DFT results

BEEF-vdW gives Va_Se× (site 2 of 2) in Ga6Te3Se2S (Cm, monoclinic) (36-site supercell) a calculated width of the largest electronic gap close to EF of 0.246 eV and a calculated highest occupied to lowest unoccupied eigenvalue gap of 0.246 eV.